First-principles data

IrYbSb (space group Pnma) by r²SCAN => site moments (Yb) 0.28 μB
Sc2AgC (space group R-3m) by r²SCAN => site moments (Sc) 0.14 μB, site moments (Ag) 0.09 μB
VLi4F7 (space group F-43m) by r²SCAN+U => site moments (V) 1.56 μB
W2EuFrO8 (space group C2/c) by r²SCAN+U => site moments (Eu) 5.98 μB